orthorhombic ZnAlCrO4 (space group #74) / r2SCAN+U / free path beyond which half of the heat is carried at 300 K by the Boltzmann equation in r2SCAN+U 148.9 nm / share of the heat-carrying phonons' scattering that is by four-phonon collisions at 300 K by the Boltzmann equation in r2SCAN+U 3.0 %
monoclinic Pt5Ag7 (space group #6) / r2SCAN+D4 / shear modulus 51 GPa / Young's modulus 140 GPa
monoclinic Mg2GeSiN4 (space group #7) / r2SCAN / density 3.82 g/cm³ / energy above competing phases 3 meV/atom / cohesive energy 4.94 eV/atom
BaPd4Ga6 (space group P-6m2), (0001) surface / r2SCAN / surface energy 0.9 J/m2
trigonal YbMg2Bi2 (space group #164) / r2SCAN / shear modulus 27 GPa / Young's modulus 66 GPa
orthorhombic ZrCoSi (space group #62) / r2SCAN / density 6.68 g/cm³ / energy above competing phases -37 meV/atom / cohesive energy 5.84 eV/atom / states at Fermi level 0.45 per eV per atom
orthorhombic Nd2Co2SiC (space group #71) / r2SCAN / density 6.97 g/cm³ / energy above competing phases -5 meV/atom / states at Fermi level 0.35 per eV per atom
tetragonal YNi4In6 (space group #121) / r2SCAN / bulk modulus 98 GPa
tetragonal CdBeS2(102) (space group #122) / r2SCAN+rVV10 / ionization energy 6.5 eV
langasite-type BTGS / r2SCAN / bulk modulus 101 GPa
zinc-blende boron phosphide(100) (space group #216) / r2SCAN (remark: may be polar) / surface energy 2.4 J/m2
rhombohedral Ag6Zn7(10-17) (space group #166) / r2SCAN / surface energy 1.1 J/m2